At the GGA-PBEsol level, strontium fluoride (SrF<sub>2</sub>) (#189) (on the lattice of BaF2) shows a lowest optical phonon at the zone centre (negative if imaginary) of -80.21 cm⁻¹, a mean electronic relative permittivity of 2.332, a long-wavelength refractive index (mean over directions) of 1.527 and a birefringence (extraordinary less ordinary index) of -0.018. As measured, unstrained SrF2 (Fm-3m) has a refractive index of 1.4316 (high-frequency electronic limit, n infinity). As measured, unstrained SrF2 (fluorite, Fm-3m) has an electronic permittivity of 2.08. According to GGA-PBEsol, Ca<sub>2</sub>ZrSnN<sub>4</sub> (#10) (at 4 GPa) has a lowest optical phonon at the zone centre (negative if imaginary) of 104.6 cm⁻¹. At the PET-OMAD-S (machine-learned potential) level, LaIrSn<sub>3</sub> (#107) shows a lowest optical phonon at the zone centre (negative if imaginary) of 48.65 cm⁻¹. At the SevenNet-l3i5 (machine-learned potential) level, HfPtNiAl (F-43m) shows a lowest optical phonon at the zone centre (negative if imaginary) of -75.30 cm⁻¹. At the GGA-PBEsol level, NbRhGe (#216) shows a lowest optical phonon at the zone centre (negative if imaginary) of 202.9 cm⁻¹ and a birefringence (extraordinary less ordinary index) of 0.000. According to HSE, TiCr<sub>5</sub>Ga<sub>2</sub> (#115) has a lowest optical phonon at the zone centre (negative if imaginary) of 93.46 cm⁻¹. At the PET-OMat-S (machine-learned potential) level, Sc<sub>3</sub>Zr<sub>2</sub>TiCo<sub>6</sub> (#65) (-2.4% biaxial strain in the (001) plane) shows a lowest optical phonon at the zone centre (negative if imaginary) of 105.9 cm⁻¹. According to r²SCAN, CsBi<sub>2</sub>F<sub>7</sub> (#65) (-0.75% uniaxial strain along [001]) has a lowest optical phonon at the zone centre (negative if imaginary) of -67.37 cm⁻¹. According to GGA-PBEsol, CsHSe (#40) has a lowest optical phonon at the zone centre (negative if imaginary) of 32.93 cm⁻¹, a mean electronic relative permittivity of 3.331 and a long-wavelength refractive index (mean over directions) of 1.825. At the GGA-PBEsol level, chalcopyrite copper aluminum disulfide shows a lowest optical phonon at the zone centre (negative if imaginary) of 81.57 cm⁻¹, a mean lattice thermal conductivity at 300 K of 7.737 W/(m K), a lattice thermal conductivity across the c axis at 300 K of 7.703 W/(m K), a lattice thermal conductivity along the c axis at 300 K of 7.806 W/(m K) and a mean lattice thermal conductivity at 300 K with a single isotope of each element of 7.767 W/(m K). According to r²SCAN, Heusler Co<sub>2</sub>MnGa (+4.5% uniaxial strain along [111], other dimensions held) has a lowest optical phonon at the zone centre (negative if imaginary) of 177.6 cm⁻¹. According to vdW-DF-cx, SrMgHgN<sub>2</sub> (#107) has a lowest optical phonon at the zone centre (negative if imaginary) of -131.1 cm⁻¹. At the PET-MAD-S 1.6 (machine-learned potential) level, Zn<sub>2</sub>Sn<sub>2</sub>As<sub>3</sub>Sb (#5) (-2.4% biaxial strain in the (001) plane, other dimensions held) shows a lowest optical phonon at the zone centre (negative if imaginary) of 61.68 cm⁻¹. According to GGA-PBEsol, Ti<sub>2</sub>MoNbRu<sub>4</sub> (#123) has a lowest optical phonon at the zone centre (negative if imaginary) of 89.82 cm⁻¹. At the GGA-PBEsol level, Cd2Mg2SeTe3 (P3m1) (+3% shear strain between [1-100] and [11-20]) shows a lowest optical phonon at the zone centre (negative if imaginary) of 22.51 cm⁻¹. At the PET-OMat-S (machine-learned potential) level, TaWCN (Pmm2) shows a lowest optical phonon at the zone centre (negative if imaginary) of 171.3 cm⁻¹.